{"compound": "AlPS4", "space_group": "I222", "method": "LDA (VWN)", "remark": "doubtful: it includes the strain energy of another functional's geometry", "energy relative to the P-42c structure [meV/atom]": 14.81}